Calculated properties

| compound | symmetry | case | theory | remark | result |
|---|---|---|---|---|---|
| D022 NbAl3 | I4/mmm | Sc substituting for Nb, 20% Sc | PBEsol | - | density of electronic states g(E) within roughly 0.4 eV on either side of the Fermi level 0.294 states/eV per atom |
| Ti2Co3Si (10-10) surface | #194 | 12.4 Å film | r2SCAN | - | surface formation energy 2.89 J/m^2 |
| Hf4ZrCo5 (110) surface | #123 | 8.8 Å film | HSE06 | doubtful | net magnetization 0.31 μB/atom |
| Ti4RuFe3 (110) surface | #123 | 10.4 Å film | r²SCAN+rVV10 | - | calculated band gap 0.00 eV |
| MgY3Pd4 | P4/mmm | neutral Pd-on-Mg antisite, 32-atom cell, from the pure elements | r2SCAN | - | E_f 0.35 eV |
| Ag3PTe4 | #31 | - | LDA | - | calculated band gap 0.00 eV |
| CaRhSb2 (100) surface | #129 | 4.3 Å film | r2SCAN | - | mean NN distance 2.738 Å; film thickness measured between the outermost atomic centers 3.474 Å; shortest nearest-neighbor distance 2.537 Å |
| orthorhombic lanthanum titanium trioxide | #62 | - | HSE06 | doubtful: the cells may be in different spin or electronic states, so their differences needn't come from the stated change | density of electronic states g(E) within roughly 0.4 eV on either side of the Fermi level 0.344 states/eV per atom |